r2SCAN predicts that ZnGa₂GeAsP₃ (Cmc2₁, no. 36) has a B0 of 82 GPa.
r2SCAN+rVV10 predicts that Na₂CaBr₄ (I4/mmm, no. 139) has a self-trapping energy of the hole polaron of 0.54 eV, a STH level depth of 1.83 eV and a hole hopping activation energy Ea of 0.11 eV.